First-principles data

Calculations on Rb2SnO3 (space group Cmcm) with r2SCANh yield a net spin moment of 0.00 μ_B/atom.
With r2SCAN+U, we obtain for Ag₃CoF₆ (space group C2/m, No. 12) a D_calc of 6.14 g/cm³.
Calculations on FeIrP (space group Pnma, No. 62) with r²SCAN yield a site magnetic moment (max.) of 2.52 μB, a magnetisation μ0M of 0.68 T, an absolute DOS spin polarization at EF of 7 % and a lowest energy among non-FM spin configurations, referenced to FM of 24 meV per magnetic atom.
With HSE, we obtain for Th2(CN2)N2 (space group Fmmm) a calculated minimum vertical gap between the valence and conduction bands of 3.14 eV.
Calculations on Li3MnCl6 (space group C2/m) with r2SCAN+U (remark: the magnetic order is undecided) yield a net spin moment of 0.00 μ_B/atom.
Calculations on CoZnGe (space group Cmce, No. 64) with r²SCAN yield a formation energy from the elements of 0.18 eV/atom.
With r²SCAN, we obtain for V₂SI₂ (space group Fddd, No. 70) a site magnetic moment (max.) of 2.33 μB, a magnetisation μ0M of 0.00 T and a lowest energy among non-FM spin configurations, referenced to FM of -58 meV per magnetic atom.
Calculations on TlBiOF₂ (space group P4/nmm, No. 129) with optB86b-vdW yield a D_calc of 8.23 g/cm³ and an energy relative to competing phases of 52 meV atom⁻¹.
With PBEsol+DMFT at 600 K with a fixed double counting, we obtain for BaNiS₂ (space group P4/nmm, No. 129) (double counting: fixed, kelvin: 600) a percentage of magnetic-ion-derived states at the poorer edge of the DMFT gap Eg, reported as 0 if Eg is zero or set by a wide band of 0.0 %.
Calculations on NaMn2AsTe (space group P4mm) with r2SCAN+rVV10 yield a D_calc of 4.29 g/cm³, an energy relative to competing phases of 52 meV atom⁻¹ and a crystal binding energy relative to isolated atoms of 3.34 eV/atom.
Calculations on ThZr₂S₄ (space group P2/m, No. 10) with r²SCAN yield a D_calc of 5.83 g/cm³, an energy relative to competing phases of 116 meV atom⁻¹, a crystal binding energy relative to isolated atoms of 6.10 eV/atom and a density of states at the Fermi level of 0.56 per eV per atom.
Calculations on Cs₂TlBiI₆ (space group C2/m, No. 12) with r2SCAN+rVV10 yield a calculated minimum vertical gap between the valence and conduction bands of 2.79 eV.